Calculated properties

With r²SCAN+rVV10, we obtain for a substrate-free HfO2 film with a thickness of 8 cation layers, cut parallel to the (110) plane of the polar Pca21 crystal (c-axis polarization, 4 H2O added to each side of the slab, in-plane cell area 36 Å²) (remark: the same calculation in HSE06 missed its lab check; some molecules are loosely bound and turn easily; sensitive to the arrangement of H; the k-mesh can miss a band edge) an ionisation energy (from the bulk band edge, mean of both faces) of 6.76 eV.
Calculations on a free-standing (110) film of 8 cation layers cut from polar orthorhombic (Pca21) Hf0.5Zr0.5O2 (polar axis c, Hf and Zr in alternate planes, with 1 HCl taken up on each face per 37 Å² cell) with r²SCAN+rVV10 (remark: the same calculation in HSE06 missed its lab check; sensitive to the arrangement of H; the k-mesh can miss a band edge) yield an ionisation energy (from the bulk band edge, mean of both faces) of 8.11 eV.